Simulation summary

hexagonal SrYPd₄In₂ in P6̄m2
functional: r2SCAN meta-GGA
occupation n_4d per Y atom: 1.9
mean energy of the filled yttrium 4d states measured from the Fermi level: -2.64 eV
occupation n_4d per Pd atom: 9.4
mean energy of the filled palladium 4d states measured from the Fermi level: -3.04 eV
occupation n_5s per In atom: 1.3
mean energy of the filled indium 5s states measured from the Fermi level: -5.91 eV

Rh2WO6 in P42/mnm
functional: r2SCAN meta-GGA
interband part of Im ε(ω) at a photon energy of 3 eV: 7.0
interband part of Im ε(ω) at a photon energy of 5 eV: 7.2

tetragonal Ca₂MgPd₄Si₃ in P4̄m2
functional: r2SCAN meta-GGA
optical reflectivity R at 450 nm: 47 %
optical reflectivity R at 550 nm: 66 %
optical reflectivity R at 633 nm: 66 %
optical reflectivity R at 650 nm: 66 %

monoclinic KNaVSe₃ in C2/c
functional: r2SCAN+rVV10
mean atomic spin moment of vanadium including its induced spin density: 1 μ_B